Computed values

| Formula | Space group | Case | Functional | Remark | Result | experiment |
|---|---|---|---|---|---|---|
| Li3POSe3 | Cm | - | r²SCAN | - | mass per unit volume 3.263 g/cc; average nearest-neighbor distance 1.968 angstrom; lattice parameter a 8.222 angstrom; lattice constant b 8.208 angstrom; c lattice constant 6.066 angstrom; β angle of the conventional unit cell 130.8 deg | - |
| YAlO2S | P4mm | -1.2% biaxial strain in the (001) plane | TASK | - | median energy of optical transitions 9.785 eV | - |
| AlCsSe2 | Immm | at 8 GPa | LDA | - | median energy of optical transitions 6.059 eV | - |
| Au3Pd3Mn2 | Pmmm | - | r2SCAN+SOC | - | DOS within ~0.2 eV of EF 0.206 states/eV per atom; highest spin magnetic moment among all atomic sites 4.196 Bohr magnetons; maximum absolute local orbital moment 0.020 Bohr magnetons | - |
| Rb2O | I41/amd | - | SevenNet-l3i5 (machine-learned potential) | - | E_form -0.77 eV/atom | Rb2O (Fm-3m): formation enthalpy -339 kJ/mol (298 K) |
| Pd2Pt7La3 | R-3m | - | PBEsol | - | second-order elastic constant C33 263.1 GPa; second-order elastic constant C44 48.15 GPa; νH 0.344; polycrystalline longitudinal elastic wave velocity vl 4.123 km s⁻¹; isotropic aggregate VS 2.011 km s⁻¹; Debye temperature from elastic constants 253.0 K | - |
| ZrAl4GeS10 | Amm2 | -0.5% biaxial strain in the (100) plane | PBEsol | - | hole effective mass (harmonic mean over directions) 0.522 mₑ; ΔE vs. the undeformed cell 0.487 meV/atom; average in-plane stress (tensile positive) -0.662 GPa | - |
| VRh | P4/mmm | at 9 GPa | SCAN | - | DOS within ~0.2 eV of EF 0.975 states/eV per atom; average Fermi velocity 4.735 10⁵ m/s | - |
| alpha-manganese sulfate | - | +3% shear strain between [010] and [100] | MACE-MPA-0 (machine-learned potential) | - | ΔE vs. the undeformed cell 0.857 meV/atom; tangential stress 0.710 GPa | - |
| SnCo5As2 | Immm | - | optB86b-vdW | doubtful: it includes the strain energy of another functional's geometry | E_form -0.10 eV/atom | - |
| AlPTe2Se2 | P1 | - | r²SCAN | - | bulk modulus B0 18 GPa | - |
| Pd2Co5Pt3 | P3m1 | - | mTASK | - | net magnetization 1.20 μB per atom | - |
| MgNbFeAl | F-43m | - | N12 | - | Voigt–Reuss–Hill shear modulus 52.61 GPa; isotropic Young's modulus in the Voigt–Reuss–Hill (VRH) scheme 140.4 GPa; second-order elastic constant C11 189.5 GPa; second-order elastic constant C12 117.1 GPa; second-order elastic constant C44 67.60 GPa | - |
| Mg6Zn3HgS2Te8 | Cm | -2% biaxial strain in the (100) plane | HSE06 | - | atomic volume 29.5 Å3/atom | - |
| Ni9LuLa2 | R-3m | - | PBEsol | - | atomic volume 14.2 Å3/atom | - |
| FeYb2H6 | Fm-3m | - | r²SCAN | 4f levels left out | median energy of optical transitions 7.994 eV | - |